First-principles data

compound	space group	system	functional	remark	result
LaRhPdP2	P4/nmm	(100) surface, 8.4 Å film	DFT-LDA	-	near-Fermi-level density of states (DOS, window half-width ≈ 0.2 eV) 0.603 states/eV per atom
monoclinic Fe₄ZnGa	C2/m, No. 12	(100)-oriented surface, 10.5-Å-thick slab	HISS	-	near-Fermi-level density of states (DOS, window half-width ≈ 0.2 eV) 0.217 states/eV per atom; degree of spin polarisation around EF 25.03 %; maximum atom-resolved spin moment 2.978 Bohr magnetons
orthorhombic Y₃Ni₂Si₂	Immm, No. 71	-	DFT (r2SCAN)	-	near-Fermi-level density of states (DOS, window half-width ≈ 0.2 eV) 0.677 states/eV per atom
Ge2C	I41/amd	(110) surface, 7.4 Å film	r2SCAN+rVV10	-	near-Fermi-level density of states (DOS, window half-width ≈ 0.2 eV) 0.400 states/eV per atom
tetragonal BaAu₂InSn	I4̄m2, No. 119	(100)-oriented surface, 4.6-Å-thick slab	DFT-LDA	doubtful	near-Fermi-level density of states (DOS, window half-width ≈ 0.2 eV) 0.616 states/eV per atom
monoclinic Au₅Zn₂Al₂	C2/m, No. 12	(001)-oriented surface, 20.7-Å-thick slab	HSE12s	-	near-Fermi-level density of states (DOS, window half-width ≈ 0.2 eV) 0.211 states/eV per atom
Ti4Mo3	-	(10-11) film, about 11 Å thick ({433} on the underlying cubic axes), with Nb for the outermost Ti	BEEF-vdW	-	near-Fermi-level density of states (DOS, window half-width ≈ 0.2 eV) 1.550 states/eV per atom
tetragonal Fe₇Si	I4/mmm, No. 139	(100)-oriented surface, 3.9-Å-thick slab	DFT (r2SCAN)	-	near-Fermi-level density of states (DOS, window half-width ≈ 0.2 eV) 0.754 states/eV per atom; degree of spin polarisation around EF -38.70 %; maximum atom-resolved spin moment 2.828 Bohr magnetons
HfCoSi2	Cmcm	(001) surface, 3.9 Å film	HSEsol	doubtful	near-Fermi-level density of states (DOS, window half-width ≈ 0.2 eV) 0.522 states/eV per atom
monoclinic Rh₂CoSe₆	C2/m, No. 12	-	HISS	-	near-Fermi-level density of states (DOS, window half-width ≈ 0.2 eV) 0.175 states/eV per atom
orthorhombic Y₃Cu₂	Cmmm, No. 65	(100)-oriented surface, 4.4-Å-thick slab	hybrid DFT (HSE06)	-	near-Fermi-level density of states (DOS, window half-width ≈ 0.2 eV) 0.733 states/eV per atom
trigonal AuPd₂InSn₂	P3̄m1, No. 164	(112̄0)-oriented surface, 4.6-Å-thick slab	hybrid DFT (HSE06)	-	near-Fermi-level density of states (DOS, window half-width ≈ 0.2 eV) 0.339 states/eV per atom
hexagonal PtTe₂	P6₃mc, No. 186	isolated sheet, thickness of 4 layers	HISS+SOC	-	near-Fermi-level density of states (DOS, window half-width ≈ 0.2 eV) 0.196 states/eV per atom
monoclinic NbMoGe₄	C2/m, No. 12	-	rev-vdW-DF2	-	near-Fermi-level density of states (DOS, window half-width ≈ 0.2 eV) 0.321 states/eV per atom
rhombohedral Ni₆Zn₈Ga	R3̄, No. 148	(101̄1)-oriented surface, 11.1-Å-thick slab	HSE12s	-	near-Fermi-level density of states (DOS, window half-width ≈ 0.2 eV) 0.365 states/eV per atom
Nb2Sn	I4/mmm	(001) surface, 13.6 Å film	DFT (r2SCAN)	-	near-Fermi-level density of states (DOS, window half-width ≈ 0.2 eV) 0.901 states/eV per atom
La₃Ga₂Ge₄	-	slab cut parallel to the (001) plane, ~8 Å thick, indexed on the ordered crystal's axes, outermost Ga replaced by Zn	hybrid DFT (HSE06)	-	near-Fermi-level density of states (DOS, window half-width ≈ 0.2 eV) 0.294 states/eV per atom
tetragonal V₄Al₅	I4/mmm, No. 139	(001)-oriented surface, 3.5-Å-thick slab	DFT-LDA	-	near-Fermi-level density of states (DOS, window half-width ≈ 0.2 eV) 1.179 states/eV per atom
Fe4Pt4Ni	I4/mmm	(100) surface, 4.0 Å film	PBEsol+SOC	-	near-Fermi-level density of states (DOS, window half-width ≈ 0.2 eV) 1.409 states/eV per atom; maximum atom-resolved spin moment 2.950 Bohr magnetons; maximum absolute site-resolved orbital moment m_orb 0.089 Bohr magnetons
tetragonal Ta₄N₅	I4/m, No. 87	-	DFT (PBEsol)	-	near-Fermi-level density of states (DOS, window half-width ≈ 0.2 eV) 0.171 states/eV per atom
TaMn4Al3	P4/mmm	(110) surface, 8.5 Å film	r2SCAN+rVV10	-	near-Fermi-level density of states (DOS, window half-width ≈ 0.2 eV) 0.613 states/eV per atom; degree of spin polarisation around EF -31.83 %; maximum atom-resolved spin moment 3.805 Bohr magnetons
rhombohedral In₂Ga₂PSb₃	R3̄m, No. 166	(112̄0)-oriented surface, 9.9-Å-thick slab	DFT (PBEsol)	doubtful	near-Fermi-level density of states (DOS, window half-width ≈ 0.2 eV) 0.420 states/eV per atom
Pt₄NiCu₅	-	slab cut parallel to the (100) plane, ~13 Å thick, indexed on the ordered crystal's axes, outermost Cu replaced by Co	DFT (r2SCAN)	-	near-Fermi-level density of states (DOS, window half-width ≈ 0.2 eV) 0.565 states/eV per atom; degree of spin polarisation around EF -44.50 %; maximum atom-resolved spin moment 2.254 Bohr magnetons
orthorhombic CsK₂Au₂	Cmc2₁, No. 36	(100)-oriented surface, 5.1-Å-thick slab	DFT (r2SCAN)	-	near-Fermi-level density of states (DOS, window half-width ≈ 0.2 eV) 0.621 states/eV per atom